First-principles data

formula; symmetry; functional; formation energy [eV/atom]
Os10Ta3Hf2Sc5; I4/mmm; DFT-r2SCAN; -0.63